First-principles data

a-InGaZnO₄ (cooling rate 270 K/ps), O atom (of a hydroxyl; neighbours Ga at 1.93 Å (which has 4 O), Zn at 2.00 Å (4 O), Ga at 2.29 Å (5 O); H at 0.968 Å; 0.97 Å from the defect) at interstitial H (charge +1; as a hydroxyl; nearest metals Ga at 2.5 Å, Zn at 2.5 Å, Ga at 2.7 Å, Ga at 3.4 Å and In at 3.4 Å) | LAK ΔSCF on r2SCAN geometries (remark: a learned potential made the glass; without the cell's charged background, about 0.2 eV higher per unit of positive charge) | O 1s core-level shift (CLS) from the mean O binding energy in the pristine film 2.58 eV